Simulation summary

Compound  Space group  Case  Theory  Remark  Result
clean Ru(0001) surface  -  reaction SiH2(NEt2)2 → SiH(NEt2)2* + H* (SiH2(NEt2)2 = bis(diethylamino)silane) at a full inhibitor layer of aniline (bound by aniline → C6H6N* + ½ H2; 1.9 per nm²), A = 1.57 nm² per cell  r2SCAN+rVV10  not checked against measurements  ΔE_TS (vs. separated reactants) -2.39 eV; transition-state energy relative to the adsorbed state 0.04 eV; reaction energy with the products still adsorbed, referenced to the separated reactants -2.46 eV
adsorbate-free amorphous Al2O3  -  ligand transfer O* + SO2Cl2 → O-SO2Cl* + Cl*, which hands Cl to a top Al atom (originally bonded to 3 O), surface area of 1.11 nm² per cell  transition-state theory on r2SCAN+rVV10  not checked against measurements; a higher saddle may lie on the way; one patch of a glass that a learned potential made  log10 of the rate in s⁻¹ at which a free site reacts over the barrier with the gas at 1 Torr, 150 °C 2.9; log10 of the rate in s⁻¹ at which a free site reacts over the barrier with the gas at 1 Torr, 250 °C 2.5; log10 of the rate in s⁻¹ at which a free site reacts over the barrier with the gas at 1 Torr, 350 °C 2.2; log10 of the surface reaction rate constant in s⁻¹ at 150 °C, from the adsorbed state 5.6; log10 of the surface reaction rate constant in s⁻¹ at 250 °C, from the adsorbed state 7.2; log10 of the surface reaction rate constant in s⁻¹ at 350 °C, from the adsorbed state 8.3
amorphous HfO2 with 6.7 OH per nm²  -  reaction O-H* + HfCp2Me2 → O-Hf(C5H5)2Me* + CH4 (HfCp2Me2 = bis(cyclopentadienyl)dimethylhafnium) at a full inhibitor layer of butanethiol (bound by BuSH + OH* → C4H9S* + H2O; 3.3 per nm²), 1.19 nm² cell, gas at 10 Pa  transition-state theory on rev-vdW-DF2//r2SCAN+rVV10  not checked against measurements; a spectator ligand has slipped on or left its metal; a surface atom is drawn up, over an unknown barrier; an unconfirmed saddle; one patch of a glass that a learned potential made; with estimated vibrations  log10 of the rate constant from the adsorbed state in s⁻¹ at 250 °C -9.8
gas-phase dissociative electron attachment e⁻ + MoCl4(NEt2) → MoCl3(NEt2)⁻ + Cl  -  -  r2SCAN-D4//ωB97X-D3(BJ)  not checked against measurements  thermochemical reaction threshold ΔE(0 K) 0.65 eV
I atom adsorbed on the Si/Ti-terminated (0001) surface of Ti5Si3  -  -  optB88-vdW//rev-vdW-DF2  the same calculation in rev-vdW-DF2 missed its lab check; the program warned about an electronic state  adsorption energy E_ads (negative = bound) -4.04 eV; formation energy (reference species: HI(g), H2(g)) -2.96 eV
a-GaZnO (Ga:Zn = 1:2)  -  H atom (neighbours Zn at 1.62 Å (which has 3 O), Zn at 1.89 Å (3 O), Zn at 2.24 Å (4 O); nearest O at 2.62 and 2.66 Å) at an O vacancy holding one H (charge 0; as H on metal; the missing O was bonded to 1 Ga and 3 Zn; nearest metals Zn at 1.7 Å, Zn at 1.9 Å, Zn at 2.3 Å, Ga at 2.7 Å and Zn at 3.3 Å)  LAK on r2SCAN geometries  not checked against measurements; a learned potential made the glass; this form is never the stable one in HSE06  ¹H a_iso 22.1 MHz; ¹H A-tensor principal value (smallest by absolute value) 20.2 MHz; intermediate-magnitude principal value of the ¹H hyperfine tensor 20.9 MHz; principal hyperfine parameter A_ii of ¹H (largest in magnitude) 25.1 MHz
low-density amorphous InGaZnO4 (5.53 g/cm³)  -  O atom (bonded to 1 Ga and 2 Zn; 3.51 Å from the defect) at interstitial H (charge +1; as a hydroxyl; nearest metals Ga at 2.3 Å, Zn at 2.6 Å, Zn at 2.9 Å, Zn at 3.6 Å and Zn at 3.6 Å)  LAK on r2SCAN geometries  such values missed their lab check; a learned potential made the glass; includes a lasting rearrangement of the glass  ¹⁷O quadrupole coupling C_Q (eQV_zz/h) 3.53 MHz
CH3CH2I/Co(0001)  -  -  rev-vdW-DF2  -  change in zero-point energy upon adsorption -0.01 eV; net Bader charge of the adsorbate 0.07 e; work function change upon adsorption at one adsorbate per 0.85 nm² -1.21 eV; highest harmonic wavenumber of the adsorbate 3045 1/cm
reaction Ni(tmeda)Cl2* → Ni(CH3N(CH2)CH2CH2N(CH3)CH3)Cl2* + H* on Ni/Si-terminated NiSi(111)  -  tmeda: tetramethylethylenediamine  r2SCAN+rVV10//rev-vdW-DF2  the same calculation in rev-vdW-DF2 missed its lab check; may be bound too weakly, as this method favours another spin; it probably has a faster way to split  activation energy from the adsorbed reactant 1.73 eV; transition-state energy relative to the gas-phase reactant -0.45 eV
amorphous SiO2 (densified)  -  one Cl2 molecule, in the ring of 9 Si and 9 O forming one cell's limiting constriction, whose centre lies 1.83 Å from the nearest atom of the undistorted network, shortest contact 2.48 Å for Cl···O  transition-state theory on r2SCAN+rVV10  not checked against measurements; the glass is a bond-switching model; for the intact gas, which may also react with the glass; uncertain by an order of magnitude or more; a real film may be far more permeable  decimal logarithm of the permeability P (mol m⁻¹ s⁻¹ Pa⁻¹) of that simulation cell in the dilute-gas limit at 25 °C -82.0; decimal logarithm of the permeability P (mol m⁻¹ s⁻¹ Pa⁻¹) of that simulation cell in the dilute-gas limit at 200 °C -57.9; decimal logarithm of the permeability P (mol m⁻¹ s⁻¹ Pa⁻¹) of that simulation cell in the dilute-gas limit at 400 °C -45.6; decimal logarithm of the permeability P (mol m⁻¹ s⁻¹ Pa⁻¹) of that simulation cell in the dilute-gas limit at 900 °C -33.1
a-InGaZnO (In:Ga:Zn = 3:1:2)  -  O atom (bonded to 1 In, 2 Ga and 1 Zn at 1.89 to 2.14 Å), defect-free, melt-quenched sample 6  HSE06 on r2SCAN geometries  such values missed their lab check; a learned potential made the glass  ¹⁷O quadrupole coupling C_Q (eQV_zz/h) -2.18 MHz
isolated Al atom dissolved in sp²-bonded a-BN  -  charge: +1, configurational average over supercells  r2SCAN  not checked against measurements; the glass is a bond-switching model; an electronic state is unsure; may be too low, as a lower state was found; a lower path may be missing  energy barrier to migrate 10 Å from the most stable site 5.09 eV
thermal atomic layer deposition of PtSi from sequential Pt(PF3)4 and SiH2Cl2 pulses on the silicon-terminated PtSi(011) surface (lattice parameters b < a < c)  -  doses: 10 Pa for 2 s then 100 Pa for 10 s, with 5 s purges  a mean-field microkinetic model on optB88-vdW//rev-vdW-DF2 (worse than guessing on published processes)  this model missed its lab check; growth from the precursor alone may be false; saturation is unsure, as dense layers rebuild the surface; unlimited, CVD-like growth from an endless supply of gas, off the film's composition  net GPC (Pt, 400 °C) 43 atoms/nm²; net GPC (Si, 400 °C) 0.016 atoms/nm²
nickel monoaluminide  #221  vacancy-mediated migration of Pd, substitutional on the Al site, paired with V_Al  PBEsol on r2SCAN geometries  the same calculation in r2SCAN missed its lab check; an upper bound  E_a for diffusion at constant c_v 2.03 eV
vitreous In2O3  -  reaction In-O + H2O → In-OH + H-O of one molecule with one In-O bond, for one 2.23 Å In–O linkage taken as typical, its attacked In having 6 bonds to O and its outgoing O bridging 4 In at 101°, 103° and 114° to the linkage  transition-state theory on r2SCAN+rVV10  not checked against measurements; a learned potential made the glass; other bonds change too; the search is unsure in glasses with a metal; includes the molecule's move from another atom, where it may react more easily; rough, as the saddle's unstable mode wasn't resolved; no tunnelling or back reaction  log10(k/s⁻¹) at 400 °C, with the molecule already next to the bond 2.7; log10(k/s⁻¹) at 900 °C, with the molecule already next to the bond 6.9
HfO2 with the monoclinic P21/c structure, La acceptors on 6.25% of the cation sublattice, O-site vacancies (1.56%) providing charge compensation  -  epitaxially strained to the (001) plane of the polar phase at +2% biaxial strain, in its own lowest-energy orientation, single Hf30La2O63 SQS  r2SCAN  not checked against measurements  shortest pseudocubic lattice parameter 5.158 Å; length of the middle pseudocubic axis 5.159 Å; longest pseudocubic lattice parameter 5.387 Å
gaseous CF2Br⁺  -  singlet, cation of: bromodifluoromethyl radical  ωB97X-D3(BJ)  -  q_Hirshfeld(C) 0.36 e; Hirshfeld partial charge on each fluorine atom 0.11 e; q_Hirshfeld(Br) 0.42 e
the gas-phase reaction Y(OtBu)3 + H2O → Y(OH)(OtBu)2 + tBuOH  -  -  ωB97M(2)//PBE0-D3(BJ)  not checked against measurements; the saddle lies below the separated products; the reactants first form a complex; the barrier from the reactants' complex may be much higher  Δ‡H (one step, 298 K, from separated reactants) -79.5 kJ/mol
silicon-I  -  interstitial Cr, total magnetization (μB): 5 for q = +1, 4 for q = 0  DD-r2SCAN  -  ΔQ (+1/0) 0.54 amu^½ Å; peak atomic displacement for the +1/0 charge-state pair 0.03 Å
gas-phase dissociation BCl2(dmae) → BCl2 + dmae  -  dmae: 2-dimethylaminoethoxo  ωB97M-V//ωB97X-D3(BJ)  not checked against measurements  ΔE_diss(0 K) 6.44 eV
alpha-As2Te3  C2/m  O on Te's site, on the 4i site with 3 As neighbours at a mean 2.82 Å  r2SCAN+rVV10  -  shortest O–As separation, defect charge 0 1.71 Å; off-center displacement of O (charge state 0) 0.83 Å; shortest O–As separation, defect charge -2 1.70 Å; off-center displacement of O (charge state -2) 0.63 Å
a-Si3N4 with an areal density of 4.3 per nm² for NH2 and 4.3 per nm² for NH  -  reaction [C5HF6O2]* + Ru(tmm)(CO)3 → [C5HF6O2]Ru(tmm)(CO)2* + CO (Ru(tmm)(CO)3 = tricarbonyl(trimethylenemethane)ruthenium) at a full inhibitor layer of hexafluoroacetylacetone (enol) (bound by Hhfac + NH2* → C5HO2F6* + NH3; 1.7 per nm²), less one molecule per cell,, 1.16 nm² surface unit cell, gas-phase pressure of 10 Pa  transition-state theory on r2SCAN+rVV10  not checked against measurements; its edge-sharing tetrahedra may be unusually reactive; one patch of a glass that a learned potential made; the slab has a lower form; with estimated vibrations  log10 A (s⁻¹), reaction from the adsorbed state, 250 °C 13.0; log10 of the rate constant from the adsorbed state in s⁻¹ at 250 °C -5.8
polar Pca2₁ phase of HfO2 with 6.25 cat.% In and compensating vacancies on 1.56% of O sites  -  fully relaxed, single Hf30In2O63 SQS  r2SCAN+rVV10  not checked against measurements  Hill-averaged bulk modulus 225 GPa; modulus of rigidity (Hill average) 112 GPa
zinc blende GeSi  #216  Ca on the Si site, off-center calcium in the -2 charge state, ordered host model  r2SCAN  -  on-site spring constant k_min of calcium in the most compliant direction 4.1 eV/Å²; Ca self-force constant in the principal direction of intermediate stiffness 4.1 eV/Å²; on-site force constant of Ca along the stiffest direction 9.8 eV/Å²
rhodium aluminide  #221  Al vacancy  RPBE + dilute-defect thermodynamics  not checked against measurements  effective defect formation energy in the stoichiometric compound at low temperature 0.76 eV
cubic BAs  F-43m  Ta on B's site  DD-RSH-CAM  -  shortest Ta–B separation, defect charge +2 2.17 Å; off-center displacement of Ta (charge state +2) 1.97 Å; shortest Ta–B separation, defect charge +1 2.16 Å; off-center displacement of Ta (charge state +1) 2.01 Å; shortest Ta–B separation, defect charge 0 2.12 Å; off-center displacement of Ta (charge state 0) 2.04 Å
NiAs-type CuSn  #194  orientation-averaged, single crystal, diffuse surface scattering (p = 0)  PBEsol + a Boltzmann size-effect model  not checked against measurements; its bulk resistivity comes from a calculation that missed its lab check  square-wire resistivity at 295 K and 5 nm linewidth 23.2 micro-ohm cm; square-wire resistivity at 295 K and 10 nm linewidth 14.3 micro-ohm cm; square-wire resistivity at 295 K and 20 nm linewidth 9.73 micro-ohm cm; square-wire resistivity at 295 K and 50 nm linewidth 7.02 micro-ohm cm
antipolar orthorhombic (Pbca) Hf0.5Zr0.5O2 with La on 6.25% of the cation sites and Ta on 6.25% of the cation sites  -  stress-free, one quasi-random Hf14Zr14La2Ta2O64 cell  r2SCAN+rVV10  -  average effective coordination number of Ta 6.8; mean bond length of tantalum atoms 2.053 Å; average effective coordination number of O 3.3; mean bond length of oxygen atoms 2.140 Å
reaction OsO2F(g) + e⁻ → OsOF⁻(g) + O(g)  -  -  B2GP-PLYP-D3(BJ)//ωB97X-D3(BJ)  not checked against measurements  thermochemical reaction threshold ΔE(0 K) 3.52 eV
Ca-doped wurtzite ZnS with Ca on 16.7% of cation sites  -  cell and ions relaxed to zero stress, one Zn40Ca8S48 SQS cell, single ferroelectric domain  LDA  not checked against measurements  e31 -0.32 C/m2; e15 -0.18 C/m2; effective e31 of a clamped film -0.85 C/m2
Be_Al substitutional defect at the 180° DW on (11-20) in wz-AlN  -  armchair inversion domain wall, charge state q = -1, areal defect density 1/(107 Å²), flat-wall motion  r2SCAN on r2SCAN+rVV10 geometries  not checked against measurements; uncorrected for its images' field, which can attract the wall  energy barrier for the domain wall to step through the defect in the easier direction 1.938 eV; ΔE‡ of the domain-wall step through the defect, harder direction 1.938 eV; overall energy barrier for the domain wall to pass the defect, easier direction 2.176 eV; overall DW propagation barrier across the defect site (harder direction) 2.195 eV
amorphous In-Ga-Zn oxide (In:Ga:Zn = 5:1:6)  -  O atom (bonded to 1 In and 2 Zn; 2.90 Å from the defect) at an O vacancy holding one H (charge +1; as H on metal; the missing O was bonded to 1 In, 1 Ga and 1 Zn; nearest metals Ga at 1.8 Å, Zn at 2.0 Å, In at 2.5 Å, Zn at 3.3 Å and In at 3.8 Å)  HSE06 on r2SCAN geometries  such values missed their lab check; a learned potential made the glass  ¹⁷O quadrupole coupling C_Q (eQV_zz/h) 3.46 MHz